DFT results

A defect pair of a scandium substitutional on aluminum and hydrogen in an interstitial position in wurtzite AlN (P6₃mc) (charge -1, Cs symmetry) was studied in HSE06 at r2SCAN's lattice, where its average distance between the defect H atom and 2 neighboring Al atoms equals 1.786 angstrom.
Hydrogen in an interstitial position in B3 AlAs (charge -1, C2v symmetry) was studied in PBEsol at r2SCAN's lattice (remark: the cell may be too small), where its mean bond length d_H–Al from the defect H to its 2 nearest Al atoms (64-atom host supercell, 1×1×1 k-mesh) equals 1.898 angstrom.